Q: What does hybrid DFT (HSE06) give for a C-on-Si antisite defect next to a Si-on-C antisite defect (C_Si–Si_C) in 4H-SiC (4H, charge state +1, S = 1/2, hexagonal C and quasi-cubic Si sites, approximately Cs symmetry)?
A: The N↑ − N↓ summed over all C atoms is 0.47 electrons and the N↑ − N↓ summed over all Si atoms is 0.53 electrons.